Simulation summary

Sc₆C₂Bi₃ in I4/mmm, tetragonal by BEEF-vdW (remark: doubtful: it includes the strain energy of another functional's geometry) => ΔEf -0.61 eV/atom
InAl2P3 in C2/m by PBEsol => ΔEf -0.23 eV/atom
ordered Cd₀.₂₅Zn₀.₇₅S₀.₅Se₀.₅ in Amm2, orthorhombic by PBEsol+D3(BJ) (remark: doubtful: it includes the strain energy of another functional's geometry) => ΔEf -0.60 eV/atom
Pt₇SnSb₂ in I4/mmm, tetragonal by rev-vdW-DF2 (remark: doubtful: it includes the strain energy of another functional's geometry) => ΔEf -0.11 eV/atom